When the gas-phase reaction WCl5 + SiH(OSiH3)3 → W(Si(OSiH3)3)Cl4 + HCl (second reactant: a molecular model of a hydride; surface modeled: silica) is calculated with ωB97X-D3(BJ) (remark: the new group bends back onto the metal, which a surface may not allow), the length of the newly formed W–Si bond in the first product is 2.46 angstrom, the BO_Mayer(W–Si) of the new bond in product 1 is 0.91 and the q_W (Hirshfeld, product 1) is 0.39 e.